- α-Al2O3(0001), hydroxylated, 15.3 bridging OH groups/nm², reaction (O)2AlEt* + H2O → (O)2Al(OH)* + C2H6 (co-reactant's ligand exchange; following O-H* + AlEt3 → O-AlEt2* + C2H6 and then O-H* + O-AlEt2* → (O)2AlEt* + C2H6; the grafted Al is bonded to two O and one OH of the surface), 1.37 nm² simulation cell: ωB97M-V//r2SCAN+rVV10 (remark: r2SCAN+rVV10 missed its lab check on barriers) activation barrier (from the adsorbed state) 1.21 eV, transition-state energy (relative to the separated reactants) 0.59 eV, reverse barrier (from the adsorbed products) 2.38 eV
- GaAs, arsenic monovacancy next to carbon on the arsenic site, charge -1, spin 1/2, about C1 symmetry, nucleus: Ga with 3 As at 2.48 to 2.49 Å, with the most spin: HSE06 hybrid DFT (remark: this charge is never the stable one) net spin on the atom (in its Voronoi cell) 0.398 electrons, net s spin on the atom (in its PAW sphere) 0.128 electrons, net p spin on the atom (in its PAW sphere) 0.171 electrons, net d spin on the atom (in its PAW sphere) -0.001 electrons
- InF3(01-12), reaction In(CH3CN)* + CH3CN(g) → In(CH3CN)2* at a top In atom (originally bonded to 6 F), in-plane supercell area: 1.17 nm2: rev-vdW-DF2//r2SCAN+rVV10 (remark: not checked against measurements; a state may be metastable) reaction energy of the ligand's uptake 0.00 eV
- ordered Mg0.75Cd0.25Te in P-43m, barium on the cadmium site, chemically ordered alloy: HSE06 hybrid DFT (remark: this charge state isn't settled) distance from the Ba atom to its nearest neighbour, Te (charge 0) 3.24 Å, displacement of the Ba atom from the lattice site (charge 0) 0.04 Å
- amorphous In-Zn-O with In:Zn = 1:2, Zn atom (bonded to 4 O; 3.30 Å from the defect) at interstitial H (charge -1; as H on metal; nearest metals Zn at 1.6 Å, Zn at 1.8 Å, Zn at 2.5 Å, In at 2.9 Å and Zn at 3.3 Å): HSE06 on r2SCAN geometries (remark: such values missed their lab check; a learned potential made the glass; usually not the lowest form at this charge) quadrupole coupling C_Q of ⁶⁷Zn -13.9 MHz
- amorphous SiO2 slab bearing 4.1 OH per square nanometer of surface, band of the umbrella of CH3 bonded to Si (2 modes per cell) at the reacting site after the step O-H* + SiMe3(OEt) → O-SiMe2(OEt)* + CH4, slab model with a cell area of 1.5 nm²: r2SCAN+rVV10 (remark: such values missed their lab check in r2SCAN+rVV10; one small patch, and a learned potential made the glass; the product may have lower forms) harmonic wavenumber of the band's lowest mode 1278 cm-1, harmonic wavenumber of the band's highest mode 1285 cm-1
- dissociation of adsorbed CH3CH(CH3)OH into adsorbed CH3CH(CH2)OH and H on CO-precovered Ir(111) (7.8 CO per nm²), periodic surface cell of 1.03 square nanometres: optB88-vdW//rev-vdW-DF2 (remark: the same calculation in rev-vdW-DF2 missed its lab check on clean surfaces' barriers; the layer rearranges into a higher form than its reference, and a lower one may exist) activation barrier from the adsorbed reactant 1.16 eV, energy of the transition state relative to the gas-phase reactant 0.54 eV, energy of the transition state less that on the clean surface, both relative to the gas 0.67 eV
- gas-phase protolysis Mo((CH3)3CN)2(N(CH3)2)2 + H2O2 → Mo((CH3)3CN)2(N(CH3)2)(OOH) + HN(CH3)2: ωB97X-D3(BJ) activation entropy at 298 K and 1 bar (from separated reactants, singlet path) -213.1 J/(mol K), zero-point contribution to the activation enthalpy (from separated reactants, singlet path) 3.6 kJ/mol